First-principles data

When the Al(100)/AgScO2(01-12) contact is calculated with r2SCAN+rVV10 with HSE06 band edges (remark: this method failed a lab check: a barrier's change between two metals on one substrate), the Schottky barrier to the conduction band is 0.714 eV and the Schottky barrier to the valence band is 2.81 eV.

When a film of Ni3Sn4(001) on ErAs(100) is calculated with r2SCAN+rVV10, the work of separation W_sep is 1.23 J/m^2, the d_min (film–substrate) is 2.42 Å and the work function difference (film minus the substrate) is 0.335 eV.

When the AgAlSe2(101)/Bi2O2Te(103) heterointerface is calculated with r2SCAN+rVV10 with HSE06 band edges, the Ev(film) - Ev(substrate) is -0.108 eV and the Ec(film) - Ec(substrate) is 2.00 eV.

When I4/mmm ZrAl3(001) on P63/mmc Ti(0001), fit 4 is calculated with r2SCAN+rVV10, the work of separation W_sep is 4.10 J/m^2, the d_min (film–substrate) is 2.55 Å and the work function difference (film minus the substrate) is -0.417 eV.

When a film of δ-NbN(100) on tetragonal BaTiO3(100) is calculated with r2SCAN+rVV10, the d_min (film–substrate) is 2.06 Å and the dipole potential step across the interface is -1.21 eV.

When a film of Bi2Ru2O7(111) on HfS2(0001) is calculated with r2SCAN+rVV10 (remark: this method failed a lab check: work of separation), the work of separation W_sep is 0.702 J/m^2.

When a film of Ba2ZnN2(001) on LaP(100) is calculated with r2SCAN+rVV10, the work of separation W_sep is 1.50 J/m^2, the d_min (film–substrate) is 2.54 Å and the dipole potential step across the interface is -3.38 eV.

We ran HSE06 + spin-orbit coupling on the InAlAs (81.25% In)–InGaAs (87.5% In) heterointerface, coherently strained to (001)-oriented InAs and found that its Ec(second layer) - Ec(first layer) is -0.244 eV, its Ev(first layer) - Ev(second layer) is -0.0886 eV, its calculated bandgap of the first layer is 0.589 eV and its calculated bandgap of the second layer is 0.256 eV.

We ran r2SCAN+rVV10 with HSE06 band edges on the ZnTiO3(0001)/KNdTe2(0001) heterointerface, lattice match 2 (remark: 4f levels left out) and found that its Ev(film) - Ev(substrate) is -3.50 eV and its Ec(film) - Ec(substrate) is -0.325 eV.

When Lu2Ni5B4 (C2/m) is calculated with r2SCAN meta-GGA, the formation energy from the elements is -0.5 eV per atom.

When Al0.25Ga0.75As0.125Sb0.875/Al0.75Ga0.25As0.375Sb0.625 on GaSb(001) is calculated with HSE06 + spin-orbit coupling, the Ec(second layer) - Ec(first layer) is 0.126 eV, the Ev(first layer) - Ev(second layer) is 0.313 eV, the calculated bandgap of the first layer is 0.796 eV and the calculated bandgap of the second layer is 1.24 eV.

When the SrMg2Bi2(0001)/Xe(111) heterointerface, lattice match 2 is calculated with r2SCAN+rVV10 with HSE06 band edges, the Ev(film) - Ev(substrate) is 4.41 eV and the Ec(film) - Ec(substrate) is -2.00 eV.